Simulation summary

formula & system & functional & remark & number of contacts from film Ba to electrode Pt, normalized by interface area [per nm²] & shortest Ba(film)–Pt(electrode) distance [Å] & mean contact distance d(Ba_film–Pt_electrode) [Å] \\
\hline
MFM capacitor at 0 V (ferroelectric: tetragonal P4mm BaTiO₃ (001), both electrodes: Pt (001)) & 17 cation planes thick, ending in BaO, fcc Pt strained to fit the film, abrupt single-domain model, with La in place of all the outermost cations at its top interface, polarized away from the top interface, reached by spontaneous reversal from the opposite polarity, at the interface that the polarization points toward & r²SCAN+rVV10 & not checked against measurements & 31.8 & 3.17 & 3.98 \\